## α-Al2O3, vacancy–Mg defect pair (Vac(O)–Mg(Al)), charge 0, spin 1/2, about C1 symmetry, nucleus: Al with 5 O at 1.84 to 1.96 Å, with the most spin
HSE results
remark: the isotropic part lacks core polarization
²⁷Al principal hyperfine constant A_ii (smallest in magnitude): 181 MHz
²⁷Al principal hyperfine constant A_ii (middle in magnitude): 181 MHz
aluminum-27 A-tensor principal value with the largest magnitude: 230 MHz

## w-AlN, H–vacancy defect pair (H(i)–Vac(N)), charge -1, spin 1/2, about C1 symmetry, nucleus: Al with 3 N at 1.90 to 1.92 Å, with the most spin
HSE results
remark: the isotropic part lacks core polarization
²⁷Al principal hyperfine constant A_ii (smallest in magnitude): 236 MHz
²⁷Al principal hyperfine constant A_ii (middle in magnitude): 239 MHz
aluminum-27 A-tensor principal value with the largest magnitude: 290 MHz

## monoclinic InGaZnO4 (P2/m), vacancy–Al defect pair (Vac(Zn)–Al(Zn)), Ga and Zn ordered in rows, charge 0, spin 1/2, about C1 symmetry, nucleus: Al with 5 O at 1.81 to 1.98 Å, part of the defect, 4.08 Å from the atom with the most spin
HSE results
remark: this charge is never the stable one; the isotropic part lacks core polarization
²⁷Al principal hyperfine constant A_ii (smallest in magnitude): 0.35 MHz
²⁷Al principal hyperfine constant A_ii (middle in magnitude): -0.37 MHz
aluminum-27 A-tensor principal value with the largest magnitude: -0.44 MHz

## β-Si3N4, H–Al defect pair (H(i)–Al(Si)), charge -1, spin 1/2, about Cs symmetry, nucleus: Al with 4 N at 1.83 to 1.84 Å, part of the defect, 2.59 Å from the atom with the most spin
HSE results
remark: this charge is never the stable one; the isotropic part lacks core polarization
²⁷Al principal hyperfine constant A_ii (smallest in magnitude): -0.05 MHz
²⁷Al principal hyperfine constant A_ii (middle in magnitude): -1.49 MHz
aluminum-27 A-tensor principal value with the largest magnitude: -1.90 MHz

## monoclinic Ga2O3, O–Al defect pair (O(i)–Al(Ga)), charge -1, spin 1/2, on the Ga site with 6 O at a mean 2.00 Å, about C1 symmetry, nucleus: Al with 6 O at 1.81 to 2.02 Å, part of the defect, 3.47 Å from the atom with the most spin
HSE results
remark: this charge is never the stable one; the isotropic part lacks core polarization
²⁷Al principal hyperfine constant A_ii (smallest in magnitude): -0.75 MHz
²⁷Al principal hyperfine constant A_ii (middle in magnitude): -3.45 MHz
aluminum-27 A-tensor principal value with the largest magnitude: -3.84 MHz

## diamond cubic Si (Fd-3m), In–Al defect pair (In(Si)–Al(Si)), charge -1, spin 1/2, about C3v symmetry, nucleus: Al with 3 Si at 2.39 to 2.40 Å and 1 In at 2.71 Å, part of the defect and with the most spin
HSE results
remark: the isotropic part lacks core polarization
²⁷Al principal hyperfine constant A_ii (smallest in magnitude): 8.70 MHz
²⁷Al principal hyperfine constant A_ii (middle in magnitude): 8.71 MHz
aluminum-27 A-tensor principal value with the largest magnitude: 104 MHz

## rutile TiO2, vacancy–Al defect pair (Vac(O)–Al(Ti)), charge +2, spin 1/2, about C1 symmetry, nucleus: Al with 5 O at 1.77 to 1.92 Å, part of the defect, 1.92 Å from the atom with the most spin
HSE results
remark: the isotropic part lacks core polarization
²⁷Al principal hyperfine constant A_ii (smallest in magnitude): -18.8 MHz
²⁷Al principal hyperfine constant A_ii (middle in magnitude): -22.1 MHz
aluminum-27 A-tensor principal value with the largest magnitude: -22.6 MHz